platinum nickel silicide (PtNi$_{3}$Si$_{4}$) in Pm, no. 6 was studied in DFT (PBE) (remark: doubtful: the result may have an error that comes from the set-up or the analysis), where its average first-shell bond length around the Si site equals 2.445 Å.